Computed values

Within r2SCAN, Ca2PdGa3 in P63/mmc is found to have an ε″ (interband, 0.5 eV) of 52, an ε″ (interband, 0.75 eV) of 42, an ε″ (interband, 1 eV) of 29, an ε″ (interband, 1.25 eV) of 32, an ε″ (interband, 1.5 eV) of 35 and an ε″ (interband, 2 eV) of 16.
Within r2SCAN+rVV10, TiSeS in P21/m is found to have an ε″ (interband, 0.5 eV) of 6.8, an ε″ (interband, 0.75 eV) of 10, an ε″ (interband, 1 eV) of 11, an ε″ (interband, 1.25 eV) of 13, an ε″ (interband, 1.5 eV) of 21 and an ε″ (interband, 2 eV) of 13.